Simulation summary

formula  case  method  remark  Fermi contact term of the ¹¹⁹Sn hyperfine interaction [MHz]  anisotropic ¹¹⁹Sn hyperfine coupling constant b (A∥ = a + 2b) [MHz]
tetragonal rutile stannic oxide  point defect Cd_Sn, charge +1, spin 3/2, about C1 symmetry, nucleus: Sn with 6 O at 2.01 to 2.11 Å, 2.11 Å from the atom with the most spin, mean of 2 alike  PBEsol on HSE06 geometries  another electronic state than HSE06's; the isotropic part lacks core polarization  82.6  0.88